First-principles data

| Crystal | System | Theory | Remark | Result |
|---|---|---|---|---|
| the Rh adatom on Si-terminated B20 RhSi(110) | ideal cut, lowest-energy termination | RPBE | the same calculation in r2SCAN missed its lab check on pure metals' adatoms; a lower path may exist; uses lower magnetic states in which it wasn't relaxed | migration barrier (across [001]) 1.21 eV; activation energy of diffusion, formation plus migration (across [001], stoichiometric crystal at 300 °C) 2.18 eV |
| pristine Ru(0001) | C atom (in C8H10O2Ru; bonded to 3 H and C; one of 2 alike) of the adsorbed product of the step Ru(dmbd)(CO)3 → Ru(dmbd)(CO)2* + CO* (dmbd = 2,3-dimethylbutadiene), adsorbed at a surface density of 0.99 × 10¹⁴ per cm² | r2SCAN ΔSCF on r2SCAN+rVV10 geometries | not checked against measurements; the product may have lower forms; a charge-transfer final state, so the main line may lie higher | core-level C 1s binding-energy shift (relative to C bonded to 3 H and C in gaseous Ru(dmbd)(CO)3, after adding the adsorbate-free surface's work function) -1.34 eV; final-state (screening) part of the C 1s shift (relative to C bonded to 3 H and C in gaseous Ru(dmbd)(CO)3, after adding the adsorbate-free surface's work function) -1.50 eV |